Calculated properties

## CuI adsorbed on Cu(111)
rev-vdW-DF2 results
shortest Cu(adsorbate)–Cu(surface) bond length: 2.36 Å
shortest I-Cu distance (adsorbate I, surface Cu): 2.74 Å
Cu-I bond length of the adsorbed species: 2.59 Å

## Cu(hfac)2 adsorbed on Al-terminated θ-CuAl2(001) precovered with 21.9 Cu per nm², 1.83 nm² cell, hfac: hexafluoroacetylacetonate
rev-vdW-DF2 results
remark: the surface itself rearranges; the layer rearranges into a lower form than its reference; it may split as it lands; the layer is metastable
shortest Cu(adsorbate)–Cu(surface) bond length: 2.49 Å
shortest O-Cu distance (adsorbate O, surface Cu): 1.92 Å
shortest C-Cu distance (adsorbate C, surface Cu): 2.13 Å
maximum Cu-O bond length within the adsorbate: 2.23 Å
maximum O-C bond length within the adsorbate: 1.30 Å
max. C-C bond length (adsorbate): 1.55 Å